Calculated properties

formula, symmetry, case, method, result
Ti12Ta12CuC12, "Pm, #6", treated as non-magnetic, r²SCAN, density 9.83 g/cm³; cohesive energy 7.30 eV/atom; states at Fermi level 0.588 per eV per atom
Pb6S5, "C2/m, #12", -, r2SCAN+rVV10, density 7.76 g/cm³; energy above competing phases 100 meV/atom; cohesive energy 3.58 eV/atom; states at Fermi level 0.05 per eV per atom
Ni3Pd, C2/m, -, r²SCAN, density 9.95 g/cm³; energy above competing phases 49 meV/atom; cohesive energy 4.45 eV/atom; states at Fermi level 1.03 per eV per atom
Li4Ca3Ge2N6, "C2/m, #12", -, r²SCAN, density 3.57 g/cm³; energy above competing phases -34 meV/atom; cohesive energy 4.10 eV/atom